Q: What does r²SCAN+rVV10 give for MgCu2HfTe4 [I-42m, no. 121] (remark: doubtful)?
A: The harmonic average of the effective mass of holes over crystal directions is 0.946 m_0.

Q: What does LDA give for AlGa3CO4 [Cc]?
A: The harmonic average of the effective mass of holes over crystal directions is 0.997 m_0.